Calculated properties

Compound & System & Method & Remark & Result \\
\hline
a-In–Ga–Zn–O with cation ratio In:Ga:Zn = 1:3:2 & O atom (bonded to 2 Ga and 1 Zn; 2.55 Å from the defect) (the higher in coupling of 2 such) at interstitial H (charge -1; as H on metal; nearest metals Ga at 1.8 Å, In at 2.1 Å, Ga at 2.5 Å, Zn at 2.6 Å and Ga at 2.6 Å) & HSE06 on r²SCAN geometries & such values missed their lab check; a learned potential made the glass; usually not the lowest form at this charge & ¹⁷O quadrupolar coupling constant C_Q 6.00 MHz \\
In-Ga-O in the amorphous phase (In:Ga at. ratio 1:1) & O atom (bonded to 1 In and 2 Ga at 1.88 to 2.26 Å) (the lower in coupling of 2 such), no defects, quench #5 & r²SCAN with semicore states & such values missed their lab check; a learned potential made the glass & ¹⁷O quadrupolar coupling constant C_Q 3.10 MHz \\
Ga-Zn-O in the amorphous phase (Ga:Zn at. ratio 2:1) & O atom (bonded to 3 Ga; 2.71 Å from the defect) at an O vacancy holding one H (charge +1; as H on metal; the missing O was bonded to 2 Ga and 1 Zn; nearest metals Zn at 1.9 Å, Ga at 2.0 Å, Ga at 2.5 Å, Ga at 3.1 Å and Ga at 3.2 Å) & DFT-r2SCAN & such values missed their lab check; a learned potential made the glass & ¹⁷O quadrupolar coupling constant C_Q 5.68 MHz; EFG asymmetry parameter η 0.42 \\
In-Ga-O in the amorphous phase (In:Ga at. ratio 1:2) & O atom (bonded to 1 In and 2 Ga; 3.98 Å from the defect) at interstitial H (charge +1; as a hydroxyl; nearest metals Ga at 2.6 Å, Ga at 2.6 Å, Ga at 2.7 Å, Ga at 3.1 Å and In at 3.3 Å) & DFT-r2SCAN & such values missed their lab check; a learned potential made the glass; includes a lasting rearrangement of the glass & ¹⁷O quadrupolar coupling constant C_Q 3.34 MHz; EFG asymmetry parameter η 0.81 \\